| Compound | Symmetry | System | Theory | Surface energy [J/m²] |
|---|---|---|---|---|
| Ta₇Mo (100) | I4/mmm, tetragonal | 11.5 Å thick film | SevenNet-0 (machine-learned potential) | 2.35 |